Q: What does hybrid DFT (HSE06) give for ScGe in Cmcm (+1.6% biaxial strain in the (001) plane) (remark: without LO-TO splitting)?
A: The highest zone-center phonon frequency is 265 cm-1.

Q: What does rVV10 give for SnHgSe2 in Pmmn?
A: The lowest optical phonon at the zone centre (negative if imaginary) is -57.43 cm⁻¹, the reflectance at 589 nm is 56.06 %, the refractive index at 589 nm is 4.209, the refractive index at 193 nm is 1.263 and the extinction coefficient at 193 nm is 1.572.

Task: estimate the DFT (PBEsol) result for Fr2Ga2Sb2O in C2/m (remark: without LO-TO splitting).
Answer: highest zone-center phonon frequency 610 cm-1

Q: What does DFT (r2SCAN) give for K2CdHgSb2 in P-6m2?
A: The formation energy is -0.5 eV/atom.

Task: estimate the rev-vdW-DF2 result for CdZn3Se2STe in Cm.
Answer: hole mass (harmonic mean over directions) 0.199 m_e

Task: estimate the optPBE-vdW result for Cs3AuI2 in Immm.
Answer: computed band gap 3.3 eV

Task: estimate the r2SCAN+D3(BJ) result for Ti2IClBr4 in Pm (on the lattice of Zr2IClBr4).
Answer: mean distance to the nearest neighbour 2.542 Å and mean distance from the Ti site to its 8 nearest neighbours 2.731 Å

Task: estimate the HISS result for MgZnHg2S4 in Cm.
Answer: volume 23 Å³/atom

Task: estimate the DD-RSH-CAM result for MoSnO4 in P2_13 (+3% biaxial strain in the (001) plane, other dimensions held).
Answer: computed smallest direct gap 5.006 eV

Q: What does HSEsol give for In2B2NSb3 in P3m1?
A: The volume is 21 Å³/atom.

Q: What does vdW-DF-cx give for PtSSe in C2/m (+2.4% biaxial strain in the (100) plane)?
A: The computed smallest direct gap is 0.689 eV.

Task: estimate the hybrid DFT (HSE06) result for Cd2HgSeS2 in Imm2.
Answer: computed band gap 1.2 eV